Task: estimate the LAK on r2SCAN geometries result for an In atom (bonded to 5 O at 2.06 to 2.21 Å) (the higher in coupling of 2 such) in amorphous indium-zinc oxide (5:1 In:Zn) (pristine, quenched model 6) (remark: such values missed their lab check, which had only other elements; a learned potential made the glass).
Answer: ¹¹⁵In quadrupole coupling C_Q (eQV_zz/h) 331 MHz

Task: estimate the DD-PBE0 on HSE06 geometries result for a pair made of interstitial oxygen and silicon on the carbon site in 4H-CSi (4H polytype, charge -1, spin 1/2, on the hexagonal site of C, about Cs symmetry, nucleus: C with 4 Si at 1.86 to 1.89 Å, 3.28 Å from the atom with the most spin) (remark: this charge is never the stable one).
Answer: A$_{iso}$(¹³C) 27.2 MHz, ¹³C anisotropic hyperfine parameter b (A∥ = a + 2b) 4.55 MHz and spin density integrated over the atom's Voronoi cell 0.046 electrons

Task: estimate the RPBE//rev-vdW-DF2 result for the reaction Hf(CH3)2Cp2* + H* → Hf(CH3)2(Cp)* + CpH* on Hf/N-terminated HfN(100) (remark: an adsorbed state has a lower form, perhaps behind a barrier; the saddle is only one stage's, and another may be higher; a lower minimum lies just before the saddle; DFT didn't follow the whole path).
Answer: E$_{act}$ vs. separately adsorbed reactants 2.69 eV

Task: estimate the hybrid DFT (HSE06) result for Fe on B's site in free-standing monolayer h-BN (remark: such values missed their lab check).
Answer: (1+/0) CTL above the VBM -0.38 eV, Fermi-level position of the +1/0 charge-state transition, with the vacuum level as zero -6.95 eV, (0/1-) CTL above the VBM 3.63 eV and Fermi-level position of the 0/-1 charge-state transition, with the vacuum level as zero -2.94 eV

Task: estimate the rev-vdW-DF2//r2SCAN+rVV10 result for Cl2 adsorbed on hydroxylated monoclinic HfO2(001), with 7.6 bridging OH per nm² (coverage 0.95 per nm², intact) (remark: not checked against measurements).
Answer: adsorption energy, defined as E(adsorbate/surface) − E(surface) − E(free adsorbate) -0.55 eV

Q: What does ωB97M-V/C-PCM//B3LYP-D4 give for F⁻-induced Si–N bond scission in the SiCN model cluster SiF$_{3}$-N(CH$_{3}$)SiH$_{3}$ in water (plus 3 explicit H2O, etchant conc. 1 M, proceeding associatively) (remark: this method missed its lab check; ωB97M-V's Si-N barriers are far below those from measured etch rates)?
A: The ΔG‡(25 °C, largest rise from reactants or any earlier minimum) is 39.2 kJ mol⁻¹ and the log10(k$_{Eyring}$/s⁻¹) per bond at 25 °C with 1 mol/L etchant is 5.9.

Task: estimate the r2SCAN + one-dimensional multiphonon theory with HSE06 coupling result for Ta on Ga's site in β-Ga2O3 in C2/m (on the Ga site with 6 O neighbours at a mean 2.00 Å, net spin 0 μB at charge +2 and 1 μB at charge +1) (remark: one charge would lose its carrier to a band; from an extrapolated curve; other routes probably dominate; such values missed their lab check badly, and real capture can be far faster).
Answer: electron capture cross section by direct multiphonon emission at 300 K for the defect in charge state +2 1.3e-16 cm²

Task: estimate the LAK on r2SCAN geometries result for a Ga atom (bonded to 5 O at 1.88 to 2.01 Å) in In-Ga-Zn oxide (amorphous, 1:2:1 metal atomic ratio) (pristine, quenched model 8) (remark: such values missed their lab check; a learned potential made the glass; the sign means little, as η is near 1).
Answer: ⁷¹Ga C_Q 10.1 MHz

Task: estimate the PBEsol on rescaled r2SCAN geometries result for a freestanding [110]-oriented nanowire, 0.42 nm in diameter, of Mo in Im$\bar{3}$m (4 atoms per unit cell) (remark: this method missed its lab check on elements' work functions).
Answer: WF 3.67 eV

Task: estimate the PBEsol ΔSCF on r2SCAN+rVV10 geometries result for a surface In atom (bonded to 5 O; 1.3 Å below the adsorbate-free surface's top heavy atom) beside the adsorbed product of the step O-H* + ZrCp(NMe2)3 → O-Zr(C5H5)(NMe2)2* + HNMe2 on hydroxylated bixbyite In$_{2}$O$_{3}$(111) surface with 3.4 bridging OH groups per nm² (adsorbed at a surface density of 0.56 × 10¹⁴ per cm²) (remark: its lab check passed, but had no case like this; the product may have lower forms).
Answer: In 3d5/2 BE shift from the substrate signal 0.16 eV

Task: estimate the r2SCAN ΔSCF on r2SCAN+rVV10 geometries result for a C atom (in C5H5; bonded to H and 2 C, and to Pd of the surface; one of 5 alike) of reacted MgCp2 (split into C5H5Mg (on Pd) and C5H5 (on Pd)) on bare Pd(111) slab (adsorbed at a surface density of 0.95 × 10¹⁴ per cm²) (remark: not checked against measurements; other products may be lower).
Answer: core-level C 1s binding-energy shift (relative to C bonded to H, 2 C and Mg in gaseous MgCp2, after adding the adsorbate-free surface's work function) -0.61 eV, initial-state part of the C 1s shift (relative to C bonded to H, 2 C and Mg in gaseous MgCp2, after adding the adsorbate-free surface's work function) 2.25 eV and final-state (screening) part of the C 1s shift (relative to C bonded to H, 2 C and Mg in gaseous MgCp2, after adding the adsorbate-free surface's work function) -2.86 eV

Q: What does DFT (PBEsol) give for the band of the O-H stretch of OH bonded to Hf and O (one mode per cell) at the reacting site after the step O-HfCl3* + H2O2 → O-HfCl2(OOH)* + HCl (earlier: HfCl4 binds at O-H and loses Cl as HCl) on α-cristobalite SiO2(101) with 4.9 single silanols per nm² (1.6 nm² cell) (remark: the product may have lower forms)?
A: The ⟨d⟩ of the stretching bonds is 0.987 Å.